Computed values

1. rhombohedral MgCd2ZnS4 (R3m, No. 160): DFT-PBEsol atomic volume 22.8 Å³ per atom
2. cubic BaSrCrNbO6 (F-43m, No. 216): MACE-MPA-0 (machine-learned potential) (remark: not the ground state) atomic volume 13.3 Å³ per atom